## monoclinic HfO2 (space group P21/c), Ta on Hf's site next to interstitial N, charge -3, spin 1/2, about C1 symmetry, nucleus: Ta with 6 O at 1.98 to 2.33 Å and 1 N at 2.10 Å, part of the defect and with the most spin
DD-PBE0 on HSE06 geometries results
remark: transition-metal guests' couplings missed their lab check; the orbital term is left out, and may be large; the isotropic part lacks core polarization
¹⁸¹Ta anisotropic hyperfine parameter b (A∥ = a + 2b): 54.5 MHz

## dissociation of adsorbed RhCl(PF3)2 into adsorbed Rh(PF3)2 and Cl on Al-precovered Rh(111) (11.4 Al atoms per nm²), periodic surface cell of 1.57 square nanometres
r2SCAN+rVV10//rev-vdW-DF2 results
remark: the same calculation in rev-vdW-DF2 missed its lab check on clean surfaces' barriers; the surface itself rearranges; counts from the reactant's rearranged layer; the top may be too high, as its layer is in a higher form than the reactant's; the search may have missed a lower arrangement of the layer; the slab's lower magnetic state isn't used; the clean surface's value is doubtful
transition-state energy relative to that on the clean surface, both referenced to the gas phase: -1.07 eV

## Al on In's site near the interface of amorphous Al2O3 on amorphous In3GaZn2O8, 2.3 Å into the amorphous In3GaZn2O8 from interface 1, at a site bonded to 5 O, Fermi level at the VBM of amorphous In3GaZn2O8, against fcc Al and tetragonal In
HISS results
remark: one site in one model; a hybrid's energy for a metal is a doubtful reference; not checked against measurements
formation energy, charge state +2: -6.87 eV
formation energy, charge state +1: -5.14 eV
formation energy, charge state 0: -3.82 eV

## O-vacancy defect with H and F added, near the a-HfO2/a-SiO2 heterointerface, d_int = 0.3 Å (in a-HfO2, from interface #1)
HISS results
remark: one site in one model; a metastable level in HSE06; the glass itself may hold the carrier; the same calculation in HSE06 missed its lab check
+2/+1 trap level above the valence band edge of amorphous HfO2: 5.42 eV
0/-1 trap level above the valence band edge of amorphous HfO2: 6.07 eV

## GaAs, Cl on the As site, spin magnetic moments of 0 and 1 μB in charge states +2 and +1, respectively
DFT (r2SCAN) results
remark: one charge is never the lowest (negative U); one charge would lose its carrier to a band; such values missed their lab check
Franck–Condon shift dFC in charge state +2, from the geometry of charge state +1: 0.45 eV
S (q = +2, from the q = +1 geometry): 30
accepting-mode phonon energy ħΩ for charge state +2, along the +2/+1 configuration coordinate: 15 meV
accepting-mode phonon energy ħΩ for charge state +1, along the +2/+1 configuration coordinate: 11 meV
PL FWHM (0 K, hole capture, initial charge +1): 0.21 eV

## amorphous In-Ga oxide (In:Ga = 1:1), In atom (bonded to 5 O; 3.78 Å from the defect) at interstitial H (charge -1; as a hydroxyl; nearest metals Ga at 2.3 Å, Ga at 2.6 Å, In at 2.6 Å, Ga at 2.7 Å and In at 2.7 Å)
DFT (r2SCAN) results
remark: not checked against measurements; a learned potential made the glass; metals trap two of the electrons, and in HSE06 such forms are almost never as stable as charge +1; includes a lasting rearrangement of the glass; without the cell's charged background, about 0.2 eV higher per unit of positive charge; with the core hole its sign may differ
initial-state contribution to the In 1s binding energy shift from the average over In atoms in the defect-free film: -0.02 eV
defect-induced initial-state shift in the In 1s binding energy of the same atom: 0.14 eV

## a bilayer of GaSe-type Ga2SSe (Se-Ga-Ga-S from the bottom) on GaS in AbbA BccB stacking, sites lettered from the bottom, anions in capitals, strained to a common lattice
optB86b-vdW results
remark: not checked against measurements; sensitive to the choice of valence shells
vertical distance between the nearest atomic planes of adjacent layers: 3.216 Å

## CH3 adsorbed on Ir(100), periodic surface cell of 1.19 square nanometres
RPBE//rev-vdW-DF2 results
remark: at best metastable in rev-vdW-DF2; a forced packing, past saturation
mean adsorption energy per adsorbate at 13.4 per nm² (negative values mean binding): -0.46 eV